Al2SbAs in P-4m2, Cr-for-Al substitution, chemically ordered alloy by DD-RSH-CAM (remark: this method missed its lab check) → most positive stable charge 0.00 e, minimum stable charge state -1 e
AlN(0001) with OH (θ = 3/4) and H2O (θ = 1/4) coadsorbed on separate top-layer Al atoms, surface O atom (bonded to H and Al; accepting an H bond from N, donating an H bond to O; level with the adsorbate-free surface's top heavy atom) beside reacted HNMe2 (turned into C2H8N (with H from the slab, with no bond to the surface)), adsorption density 1.00 nm⁻² by PBEsol ΔSCF on r²SCAN+rVV10 geometries (remark: its lab check passed, but had no case like this; the slab has an unscreened polarization field; the surface is metastable, as it has a lower form; the slab's own field lowers the top's lines by roughly 0.55 eV against the substrate's; other products may be lower) → O 1s binding energy (referenced to the vacuum level of the adsorbate-free surface, calibrated to one measured line) 536.02 eV
fluorinated wurtzite ZnO(10-10) (F coverage 11.9 nm⁻²), C atom (in C5H7O2; bonded to H and 2 C) of reacted acetylacetone (enol) (split into C5H7O2 (on Zn) and H (on O)), adsorption density 0.75 nm⁻² by PBEsol ΔSCF on r²SCAN+rVV10 geometries (remark: not checked against measurements; the surface is metastable, as it has a lower form; other products may be lower) → C 1s core-level shift with respect to the C bound to H and 2 C atoms in gaseous Hacac 0.15 eV
ruthenium in P63/mmc, random distribution of Ga on the Ru sublattice, defect-to-lattice-site ratio 12.0:100, frozen ions, orientationally averaged by PBEsol + Kubo-Greenwood → residual electrical resistivity 73.4 μΩ cm, residual resistivity per unit defect concentration 6.1 μΩ cm per % of sites
initially bare Ir(111), after adsorbing 15.7 H per nm², 0.76 nm² cell by r²SCAN+rVV10 → q_Ir from Bader analysis before modification, averaged over surface Ir that will bond to 1 added H -0.07 e, mean atoms-in-molecules (AIM) Bader charge after the modification for surface Ir having 1 added H in its coordination shell 0.06 e, ⟨d(Ir–Ir)⟩ of the intact back bonds before modification for surface Ir bonded to 1 of the added H atoms 2.699 Å, mean d(Ir–Ir) of intact back bonds, post-modification, surface Ir with 1 added H 2.703 Å
bare NiSi (010) substrate (Pnma axes, b < a, c), surface Ni atom (bonded to 4 Si, and to C of the adsorbate; 0.3 Å above the adsorbate-free surface's top heavy atom; one of 2 alike) beside intact adsorbed dicobalt hexacarbonyl tert-butylacetylene, adsorption density 0.44 nm⁻² by r²SCAN ΔSCF on r²SCAN+rVV10 geometries (remark: its lab check passed, but had no case like this; the thin slab distorts; the surface is metastable, as it has a lower form; partly dissociated, with a bond stretched by over 18%; its calibration, in a metal, may not carry over; a bond of the surface opens) → Ni 2p3/2 BE (vs. EF, one-point calibration to experiment) 853.27 eV
the gas-phase dissociative ionization e⁻ + LaCp2H → LaCpH⁺ + Cp + 2 e⁻ by r²SCAN-D4//ωB97X-D3(BJ) (remark: not checked against measurements) → thermochemical threshold at 0 K 9.13 eV
aqueous conversion of [Hf(H3SiO4)2(H2O)6]²⁺ (dodecahedral, singlet, ligand bound by 2 O, protonated at O ×6) to [Hf(H3SiO4)2(H2O)5]²⁺ (pentagonal bipyramidal, singlet, ligand bound by 2 O, protonated at O ×6), balanced by liquid water; ligand, in any protonation state: silicate by ωB97M-V/SMD//B3LYP-D4 with no outer waters (remark: not checked against measurements) → standard-state Gibbs free energy change (25 °C) -14.5 kJ mol⁻¹
interstitial O near the Si(001)/HfO2 interface, HfO2 on the lower Si(001) face, interface 2, 0.9 Å into the Si, bonded to 2 Si for q = 0, to 2 Si for q = -2 by DFT (r2SCAN) (remark: one site in one model; its rebonding leaves an atom further out short of a bond; the defect moves or rebonds away from this site; the same calculation in HSE06 missed its lab check) → effective Hubbard correlation energy U of the defect at charge -1 -3.64 eV
V_O+N near the a-Al2O3/ZnO(11-20) interface, 0.5 Å deep in ZnO, measured from interface 1 by hybrid DFT (HSE06) (remark: one site in one model; a metastable level; includes a wider rearrangement of the stack; this method missed its lab check) → +3/+2 CTL relative to the ZnO VBM 2.02 eV
bare (-111) surface of monoclinic HfO2, C atom (bonded to 3 H and N; C-N 1.46 Å) of intact adsorbed Zr(NMe2)4, adsorption density 0.76 nm⁻² by r²SCAN ΔSCF on r²SCAN+rVV10 geometries (remark: its lab check passed, but had no case like this) → C 1s binding energy (referenced to the vacuum level of the adsorbate-free surface, calibrated to one measured line) 290.86 eV
Ga replacing Al near the interface of an amorphous Al2O3 layer on amorphous InGa3Zn2O8, a-Al2O3 side, 0.3 Å from interface 2, site with 4 O nearest neighbors by DFT (r2SCAN) (remark: one site in one model; one charge is only metastable; the glass itself may hold the carrier; involves a charge at which the stack's own anions bond to each other; the same calculation in HSE06 missed its lab check) → ε(+2/+1) − E_VBM, a-InGa3Zn2O8 0.15 eV, ε(+2/0) − E_VBM, a-InGa3Zn2O8 0.11 eV
monoclinic zirconia in P21/c, Te-for-O substitution, charge -1, spin 1/2, on the O site with 3 Zr at a mean 2.09 Å, about C1 symmetry, nucleus: O with 4 Zr at 2.11 to 2.28 Å, 2.11 Å from the atom with the most spin by hybrid DFT (HSE06) → isotropic ¹⁷O hyperfine constant A_iso 2.00 MHz, ¹⁷O anisotropic HFCC A_aniso (A∥ = A_iso + 2A_aniso) -6.55 MHz, nuclear quadrupole coupling constant of ¹⁷O -0.54 MHz, nuclear quadrupole coupling asymmetry η 0.39, Voronoi atomic spin population ρ 0.069 electrons, integrated p spin density inside the atomic PAW sphere 0.013 electrons
solid C8H18Ge2 (SMILES [CH3][Ge]([CH3])([CH3])[C]#[C][Ge]([CH3])([CH3])[CH3]), molecular crystal, space group P21/c, 2 formula units per primitive cell, hypothetical packing copied from the Si analogue by r²SCAN-D4//rev-vdW-DF2 (remark: the same calculation in rev-vdW-DF2 missed its lab check on differences between like compounds; melting and decomposition are ignored; a very soft mode may overstate the entropy and pressure) → decimal logarithm of the saturated vapour pressure in Pa at -50 °C -0.1
α-cristobalite SiO2(101) with single silanols (one OH per surface Si) at 4.9 per nm², reaction O-Co(iPr-amd)* + H2 → O-CoH* + HiPr-amd (co-reactant's ligand exchange; following O-H* + Co(iPr-amd)2 → O-Co(iPr-amd)* + HiPr-amd; the grafted Co is bonded to one O and one OH of the surface; iPr-amd = N,N'-diisopropylacetamidinato), surface supercell of 1.63 nm² by ωB97M-V//r²SCAN+rVV10 (remark: not checked against measurements; the reference surface isn't in its lowest form; the reference surface relaxed to a lower form) → adsorption energy before reaction (negative if bound) -0.08 eV, energy change on going from the separated reactants to the separated products 1.63 eV, E(separated products, best site found) − E(separated reactants) 1.48 eV, ΔE_rxn from the separated reactants to the adsorbed products, prior to desorption -0.18 eV, desorption energy of the gaseous product 1.81 eV
α-Al2O3 in R-3c, Te on O's site, net spin 1 μB at charge +3 and 0 μB at charge +2, in a metastable form at charge +3 by DFT (r2SCAN) (remark: one charge is never the lowest (negative U); this method missed its lab check) → (2+/3+) thermodynamic transition level above the valence band edge 1.44 eV, (2+/3+) thermodynamic transition level below the conduction band edge 5.71 eV
the gas-phase dissociative electron attachment e⁻ + TeH(NHtBu) → TeH⁻ + NHtBu by CCSD(T)//ωB97X-D3(BJ) (remark: not checked against measurements) → thermochemical threshold at 0 K -0.03 eV
O vacancy holding one H in amorphous In-W oxide (In:W = 5:1), mean across sites by hybrid DFT (HSE06) (remark: a learned potential made the glass; not checked against measurements; the RPA puts such levels lower in energy; single trapped electrons weren't searched, and may be lower in hybrids; some of its traps are shallow in r2SCAN, and may ionise in a larger cell) → (-/+) thermodynamic transition level below the conduction band edge -0.40 eV, thermodynamic transition level ε(+1/-1) measured downwards from the CBM, after any downhill hop in each charge state -0.54 eV
pristine copper (111) substrate, surface Cu atom (bonded to 9 Cu, and to C of the adsorbate; 0.1 Å above the adsorbate-free surface's top heavy atom) beside intact adsorbed (1,3-cyclohexadiene)(methylcyclopentadienyl)iridium, adsorption density 0.67 nm⁻² by RPBE ΔSCF on r²SCAN+rVV10 geometries (remark: its lab check passed, but had no case like this; partly dissociated, with a bond stretched by over 18%) → Cu 2p3/2 BE (vs. EF, one-point calibration to experiment) 932.68 eV, Cu 2p3/2 binding energy shift relative to the substrate peak -0.13 eV
rutile TiO2 in P42/mnm, Cr on Ti's site, charge 0, spin 1, about C2 symmetry, nucleus: O with 1 Cr at 1.76 Å and 2 Ti at 2.09 Å, 1.76 Å from the atom with the most spin by r²SCAN on HSE06 geometries (remark: in a test radical the isotropic part was over 25% off the all-electron value) → isotropic ¹⁷O hyperfine constant A_iso 8.23 MHz, ¹⁷O anisotropic HFCC A_aniso (A∥ = A_iso + 2A_aniso) 9.06 MHz
reaction Mo((CH3)3CN)2(N(CH3)2)2* → Mo(CH3C(CH2)(CH3)N)((CH3)3CN)(N(CH3)2)2* + H* on Si-terminated tetragonal MoSi2(112) precovered with 19.4 Mo per nm², A = 1.65 nm² by r²SCAN+rVV10//rev-vdW-DF2 (remark: the same calculation in rev-vdW-DF2 missed its lab check on clean surfaces' barriers; an adsorbed state may be short-lived) → activation energy (Ea) relative to the adsorbed reactant state 0.64 eV
gaseous SbCl3(OMe2), name: trichloro(dimethyl ether)antimony by r²SCAN-D4//ωB97X-D3(BJ) (remark: not checked against measurements) → ionization energy without geometry relaxation 9.43 eV, first adiabatic ionization energy 9.12 eV, EA_v 0.22 eV, adiabatic electron affinity (optimised anion fragmented but still loosely held together) 1.76 eV, vertical detachment energy of the anion (weakly bound fragments) 3.55 eV
ZrO2 in the polar orthorhombic phase (space group Pca2_1, No. 29) with uncompensated V_O on 3.12% of O sites, in-plane lattice fixed to that of the (001)-oriented polar phase under 0% biaxial strain, own lowest-energy orientation, Zr32O62 supercell by DFT-PBEsol (remark: not checked against measurements) → smallest pseudocubic lattice constant 5.051 Å, bpc (apc ≤ bpc ≤ cpc) 5.052 Å, longest pseudocubic axis 5.254 Å
otherwise H-terminated Si(110), reaction SnH3* + H* → SnH2* + H2(g) (elimination from an adsorbed fragment; the group's H leaves with the other site's H) at two bonded surface atoms (Si-SnH3 and Si-H), simulation cell of area 1.25 nm² by HSE06-D3(BJ)//r²SCAN+rVV10 with a ωB97M-V cluster correction (remark: not checked against measurements; the path ends above the lowest product, and the step's own rise may be far lower; the path's product lies well above the lowest) → maximum rise in energy from any state to a later one on the full reaction and desorption profile 2.19 eV
vapor-phase conversion of Ga(C2H5)3 and Ga(CH3)3 into Ga(C2H5)2(CH3) and Ga(C2H5)(CH3)2 by exchange of ligands by ωB97M-V on a saddle from the learned potential OrbMol-v2 (remark: not checked against measurements; DFT didn't confirm this saddle) → singlet transition-state energy without ZPE relative to the free reactants -45.5 kJ mol⁻¹
bare β-Si3N4 (0001) surface, surface Si atom (bonded to 3 N, and to O of the adsorbate; 0.2 Å below the adsorbate-free surface's top heavy atom) beside reacted iPrOH (split into C3H7O (on Si) and H (on N)), adsorption density 0.67 nm⁻² by PBEsol ΔSCF on r²SCAN+rVV10 geometries (remark: its lab check passed, but had no case like this; the surface is metastable, as it has a lower form; other products may be lower) → Si 2p3/2 binding energy (referenced to the vacuum level of the adsorbate-free surface, calibrated to one measured line) 107.13 eV, Si 2p3/2 binding energy shift relative to the substrate peak 0.41 eV
H-decorated N dangling bond with two Si neighbours near the interface of Si3N4 on the polar surfaces of Al0.25Ga0.75N, interface 1, a-Si3N4 on the metal face of Al0.25Ga0.75N(0001), 3.3 Å into the Si3N4 by DFT (r2SCAN) (remark: one site in one model; this method missed its lab check) → N-H bond length, charge state 0 1.011 Å, ν̃_harm(N-H), charge state 0 3522 1/cm, anharmonic N-H stretch wavenumber, charge state 0 3355 1/cm, N-D stretch frequency in the harmonic approximation, charge state 0 2573 1/cm, anharmonic N-D stretch wavenumber at charge state 0 2484 1/cm
tungsten disilicide in I4/mmm, He_i diffusion by DFT (r2SCAN) (remark: not checked against measurements) → migration barrier for 3D diffusion without ZPE correction 1.44 eV, 3D migration energy barrier Em with zero-point correction 1.42 eV
rutile tin dioxide, vanadium-for-Sn substitution, minimum-energy configuration at every charge state by hybrid DFT (HSE06) (remark: the supercell may bias an open shell's anisotropy; not checked against measurements) → biaxial strain coefficient of the formation energy, (001) plane, tensile strain positive, charge state q = 0 108 meV/%, ∂E_form/∂ε for [100] uniaxial loading with free lateral relaxation, tensile strain positive, charge 0 23 meV/%
monoclinic gallium oxide, pair made of a Ti-for-Ga substitution and a Ga vacancy, minimum-energy configuration at every charge state by DFT (r2SCAN) (remark: the spin is unsure; the supercell may bias an open shell's anisotropy; not checked against measurements) → lowest principal value of the elastic dipole tensor for q = +1, EF = E_VBM (positive = expansive) -6.5 eV, elastic dipole tensor, middle principal component, q = +1, EF at VBM, positive if the defect expands the lattice 0.6 eV, largest principal elastic dipole component, q = +1, Fermi level referenced to and set at the VBM (positive sign for lattice dilation) 3.4 eV
WO3 in P21/c, N on O's site, on the 4e site with 2 W neighbours at a mean 1.97 Å, in the growth that favours it most, with chemical potentials relative to the elements of -1.03 eV for N and -2.3 eV for O by r²SCAN with HSE06 band edges (remark: not checked against measurements) → formation energy (charge +7, Fermi level at VBM) -5.46 eV, formation energy (charge +3, Fermi level at VBM) -1.99 eV, formation energy (charge +2, Fermi level at VBM) -0.34 eV, formation energy (charge +1, Fermi level at VBM) 1.62 eV, formation energy (charge 0, Fermi level at VBM) 3.23 eV, formation energy (charge -1, Fermi level at VBM) 4.75 eV
gaseous AlCl2(NHtBu), name: (tert-butylamido)dichloroaluminium by binary-encounter-Bethe (BEB) theory on G0W0 levels//ωB97X-D3(BJ) (remark: not checked against measurements) → σ_ion (total, electron impact, 70 eV) 23.2 Å², σ_ion (total, electron impact, 100 eV) 22.4 Å², σ_ion (total, electron impact, 200 eV) 17.4 Å², σ_ion (total, electron impact, 500 eV) 10.1 Å², σ_ion (total, electron impact, 1000 eV) 6.05 Å²